We ran rev-vdW-DF2//PBE0-D3(BJ) on the gas-phase reaction cyclo[CH2CH2CHCHCHCHCHCH] → cyclo[CCCH2CH2CHCHCHCH] + H2 (remark: not checked against measurements) and found that its reaction enthalpy at 298 K is 125.2 kJ/mol.